Simulation summary

Task: estimate the DFT (PBEsol) result for the β-N4Sn3(0001) surface (8.6 Å film).
Answer: ⟨dNN⟩ 2.011 Å, vertical distance between the film's topmost and bottommost nuclei 7.634 Å and shortest interatomic contact 1.955 Å

Task: estimate the DFT (r2SCAN) result for the orthorhombic Ag2O2Pd(100) surface [Immm] (10.7 Å film).
Answer: ⟨dNN⟩ 2.131 Å, vertical distance between the film's topmost and bottommost nuclei 8.915 Å and shortest interatomic contact 1.991 Å

Task: estimate the DFT (PBEsol) result for the trigonal ordered Sc0.5Al0.5N(11-20) surface [P3m1] (6.7 Å film).
Answer: ⟨dNN⟩ 1.888 Å, vertical distance between the film's topmost and bottommost nuclei 5.223 Å and shortest interatomic contact 1.815 Å

Q: What does DFT (PBEsol) give for the hexagonal MoN(10-10) surface [P6_3/mmc] (4.9 Å film)?
A: The ⟨dNN⟩ is 2.068 Å, the vertical distance between the film's topmost and bottommost nuclei is 3.792 Å and the shortest interatomic contact is 2.064 Å.

Q: What does DFT (r2SCAN) give for the orthorhombic BiO4P(001) surface [Cmcm] (14.4 Å film)?
A: The ⟨dNN⟩ is 1.669 Å, the vertical distance between the film's topmost and bottommost nuclei is 13.12 Å and the shortest interatomic contact is 1.527 Å.

Task: estimate the DFT (PBEsol) result for the L12 Fe3Ge(111) surface (4.1 Å film).
Answer: ⟨dNN⟩ 2.448 Å, vertical distance between the film's topmost and bottommost nuclei 2.537 Å and shortest interatomic contact 2.410 Å

Task: estimate the DFT (PBEsol) result for the (11-20) surface of Co2NiSi6 [P-3m1] (7.5 Å film).
Answer: ⟨dNN⟩ 2.295 Å, vertical distance between the film's topmost and bottommost nuclei 5.806 Å and shortest interatomic contact 2.265 Å

Task: estimate the DFT (PBEsol) result for the tetragonal Al3Sn(100) surface [I4/mmm] (8.5 Å film).
Answer: ⟨dNN⟩ 2.894 Å, vertical distance between the film's topmost and bottommost nuclei 6.926 Å and shortest interatomic contact 2.840 Å